Calculated properties

With DD-RSH-CAM, we obtain for Cr on Cu's site in wurtzite-stannite Cu2CdGeS4 (Pmn21) a donor level (0/1+) above E<sub>v</sub> of 1.61 eV. With r²SCAN with HSE06 band edges, we obtain for interstitial W in rhombohedral YOF (R-3m) (in the growth that favours it most) (remark: further charges may be stable) a formation energy in the 0 charge state with the Fermi level at the valence band maximum of 8.66 eV. With r²SCAN+rVV10, we obtain for I41md NbP(001) on P4/nmm ZrSiS(001) (remark: the work of separation and contact potential missed their lab checks) a work of separation of 0.87 J/m² and a work function of NbP minus that of ZrSiS of -0.33 eV. With r2SCAN meta-GGA, we obtain for Ca<sub>2</sub>HfIr<sub>4</sub>Ge<sub>3</sub> (No. 115) a V<sub>zz</sub>(Hf) of 1.63 ×10²¹ V/m². With r²SCAN + spin-orbit coupling, we obtain for MgNiPd14 (Amm2) an anisotropy constant K of 0.14 MJ/m³, a magnetocrystalline anisotropy (MCA) of 0.21 meV per magnetic atom, a μ₀H_K of 1.4 T, a magnetic hardness parameter √(K/(μ₀M_s²)) of 1.70 and a BH_max limit of 13 kJ/m³. With r2SCAN meta-GGA, we obtain for Pd<sub>9</sub>PtGa<sub>2</sub> (No. 123) a V<sub>zz</sub>(Pt) of -6.68 ×10²¹ V/m² and an EFG asymmetry parameter η at the Pt site of 0.00. Calculations on La<sub>6</sub>Cu<sub>5</sub>Au (No. 71) with r2SCAN meta-GGA yield a V<sub>zz</sub>(Au) of 1.64 ×10²¹ V/m², an EFG asymmetry parameter η at the Au site of 0.24, a magnitude of C<sub>Q</sub>(Au) of 21.7 MHz and a highest Au NQR frequency of 11.0 MHz. Calculations on Pb<sub>4</sub>V<sub>2</sub>O<sub>4</sub>(Se<sub>2</sub>O<sub>5</sub>)(SeO<sub>3</sub>)<sub>4</sub> (No. 43) (single point on the r2SCAN geometry) with G0W0 and the Bethe-Salpeter equation, for the lowest exciton, which may be dark or indirect yield a calculated optical (excitonic) gap of 2.98 eV. Calculations on Y3PtGa3Ge2 (P-62m) with r2SCAN meta-GGA yield an EFG asymmetry parameter η at the Y site of 0.21, a V<sub>zz</sub>(Pt) of -1.14 ×10²¹ V/m² and an EFG asymmetry parameter η at the Pt site of 0.00. With r2SCAN meta-GGA, we obtain for the 197Au Mössbauer spectrum of VPd4Au (Pmmm) a Mössbauer quadrupole splitting of gold of -0.23 mm/s, a V<sub>zz</sub>(Au) of -2.07 ×10²¹ V/m² and an EFG asymmetry parameter η at the Au site of 0.62. With r²SCAN + spin-orbit coupling, we obtain for BaSn<sub>2</sub>S<sub>5</sub> (No. 56) a Seebeck coefficient S of the undoped material at 900 K of -508 uV/K. Calculations on a Ni-for-U substitution in Na<sub>4</sub>CdU<sub>3</sub>N<sub>8</sub> (No. 166) with r²SCAN with HSE06 band edges yield a zero-phonon line (ZPL) for hole capture at q = -4 of 1.30 eV. With r²SCAN + spin-orbit coupling, we obtain for Sr<sub>2</sub>NiAgAs<sub>2</sub> (No. 187) an anisotropy constant K of 0.23 MJ/m³ and a magnetocrystalline anisotropy (MCA) of 0.20 meV per magnetic atom. With r²SCAN+rVV10, we obtain for SrInBi (No. 156) a Fermi-level DOS including spin-orbit effects of 0.03 per eV per atom. With r²SCAN+rVV10, we obtain for RbCuUSe<sub>3</sub> (No. 63) a calculated E<sub>g</sub>^SOC of 0.31 eV. Calculations on a Ni-for-Cu substitution in Cu<sub>2</sub>CdSiTe<sub>2</sub>Se<sub>2</sub> (No. 42) with DD-RSH-CAM yield a donor level (0/1+) above E<sub>v</sub> of 1.16 eV and a donor ionization energy (0/1+) of 0.30 eV. With r2SCAN meta-GGA, we obtain for the 197Au Mössbauer spectrum of SrAuAs (P63/mmc) a Mössbauer quadrupole splitting of gold of 4.82 mm/s, a V<sub>zz</sub>(Au) of 45.4 ×10²¹ V/m² and an EFG asymmetry parameter η at the Au site of 0.00. Calculations on VOs (No. 221) with r2SCAN meta-GGA yield a spin-wave exchange stiffness D of 1670 meV Å² and an exchange stiffness constant A<sub>ex</sub> of 18 pJ/m. Calculations on the 193Ir Mössbauer resonance in tetragonal Cl7Cs3Ir (P4/mbm, tetragonal) with r²SCAN+rVV10 yield a Mössbauer quadrupole splitting of iridium of -6.27 mm/s, a V<sub>zz</sub>(Ir) of -40.7 ×10²¹ V/m² and an EFG asymmetry parameter η at the Ir site of 0.00. With r²SCAN with HSE06 band edges, we obtain for a vanadium-for-Sn substitution in inverse spinel Mg<sub>2</sub>SnO<sub>4</sub> (No. 74) an acceptor level (1-/0) below E<sub>c</sub> of 0.51 eV. With r²SCAN+rVV10, we obtain for Ba2IrGa (R3m) a magnitude of C<sub>Q</sub>(Ga) of 46.4 MHz and a highest Ga NQR frequency of 23.2 MHz. Calculations on the Mössbauer signal from 197Au nuclei in Mg<sub>4</sub>AuIn (No. 47) with r2SCAN meta-GGA yield a Mössbauer quadrupole splitting of gold of 2.59 mm/s, a V<sub>zz</sub>(Au) of 22.7 ×10²¹ V/m² and an EFG asymmetry parameter η at the Au site of 0.67. With r2SCAN meta-GGA, we obtain for a neutral Se vacancy in P2Se2O9 (Cc) (site 4a at 0.03 0.46 0.04, Se-rich) a formation energy of 4.60 eV. Calculations on MgRh<sub>2</sub>Se<sub>4</sub> (No. 227) with r2SCAN meta-GGA yield an electron-polaron mass m<sub>pol</sub> of 0.36 m₀ and a polaron mass for holes of 1.6 m₀. Calculations on a Nb-for-Hf substitution in Ca<sub>2</sub>HfO<sub>4</sub> (No. 55) (in the growth limit that most favours this defect) with r²SCAN with HSE06 band edges yield a formation energy (E<sub>F</sub> = E<sub>g</sub>/2) of -0.70 eV. With r²SCAN+rVV10 with HSE06 band edges, we obtain for the C vacancy in C<sub>14</sub>H<sub>14</sub>N<sub>12</sub>O<sub>6</sub>Zn (No. 2) (2i site, fractional coordinates 0.17, 0.8, 0.59, in equilibrium with the competing phases the host would decompose into) (remark: Its formation energy is below zero at every Fermi level, so either the crystal takes up this defect in bulk, or a competing phase that would limit it isn't listed) a formation energy in the 0 charge state with the Fermi level at the valence band maximum of -0.78 eV. Calculations on interstitial O in antiferroelectric PbZrO<sub>3</sub> with r²SCAN with HSE06 band edges (remark: From another starting structure this defect rearranged the whole cell, so a lower form exists, its energies are upper limits, and its levels may be wrong) yield a zero-phonon line for electron capture in charge state +2 of 2.70 eV. Calculations on a W-for-As substitution in BaAs<sub>2</sub>O<sub>6</sub> (No. 15) (Wyck. 4e, frac. coords 0 0.69 0.25, defect's lowest-energy growth limit) with r²SCAN with HSE06 band edges yield a formation energy in the +1 charge state with the Fermi level at the valence band maximum of -1.66 eV, a formation energy in the 0 charge state with the Fermi level at the valence band maximum of 2.20 eV and a formation energy in the -1 charge state with the Fermi level at the valence band maximum of 4.89 eV. With G₀W₀@PBE, we obtain for BaAg<sub>2</sub>SnS<sub>4</sub> (No. 23) (single point on the r2SCAN geometry) a calculated E<sub>g</sub> (direct) of 2.27 eV. With r2SCAN meta-GGA, we obtain for Pd<sub>6</sub>AuSn (No. 123) a V<sub>zz</sub>(Au) of 2.40 ×10²¹ V/m², an EFG asymmetry parameter η at the Au site of 0.00, a magnitude of C<sub>Q</sub>(Au) of 31.7 MHz and a highest Au NQR frequency of 15.8 MHz. With r2SCAN meta-GGA, we obtain for the Mössbauer signal from 197Au nuclei in IrAuIn<sub>3</sub> (No. 3) a Mössbauer quadrupole splitting of gold of -3.15 mm/s, a V<sub>zz</sub>(Au) of -28.8 ×10²¹ V/m² and an EFG asymmetry parameter η at the Au site of 0.44. Calculations on NbCo<sub>2</sub>Ir (No. 63) with r²SCAN + spin-orbit coupling yield an anisotropy constant K of 0.54 MJ/m³ and a magnetocrystalline anisotropy (MCA) of 0.089 meV per magnetic atom.